First-principles data

Within r²SCAN+U, BaYb2CoO5 (space group Pnma) (remark: the magnetic order is undecided) is found to have a site magnetic moment (max.) of 2.46 Bohr magnetons and a spontaneous magnetization of 0.29 T.
Within r²SCAN+rVV10, the (0001) surface of 2H-VTe2 (space group P63/mmc) is found to have a surface energy γ of 0.2 J/m^2.
monoclinic LaCu6 was studied in r2SCAN, where its bulk modulus K equals 105 GPa.
Within r2SCAN, cubic antiperovskite Ca3GeO is found to have a bulk modulus K of 64 GPa.